DFT results

tricarbonyl(2,3-dimethylbutadiene)ruthenium adsorbed on W(110), with half a layer of O in threefold hollows (2×1), coverage 0.88 per nm², intact by vdW-DF2 (remark: at best metastable, as a reacted form is lower in r2SCAN+rVV10) -> length of the shortest adsorbate-to-surface C-W bond 2.22 Å